DFT results

lithium yttrium sulfide (LiYS2) (space group I4_1/amd), (100) surface plane, film thickness 10.8 Å
functional: DFT-r2SCAN
calculated E_g^dir: 2.516 eV

ThP2S6 (space group P4_2/m)
functional: DFT-PBEsol
calculated E_g^dir: 2.453 eV

radium palladium oxide (Ra2PdO3) (space group Immm), (001) surface plane, film thickness 13.5 Å
functional: r2SCAN+D3(BJ)-ATM
calculated E_g^dir: 0.746 eV

cesium palladium chloride (CsPdCl3) (space group Ibam)
functional: r2SCAN+rVV10
calculated E_g^dir: 1.777 eV